Computed values

Si2GeO6 (C222, #21) by rigid-ion Morse (force field) (remark: doubtful: the cell and its end members may not have kept one structure) → ΔH_mix relative to SiO2 (P6222) and GeO2 (P6222) 7.223 meV atom⁻¹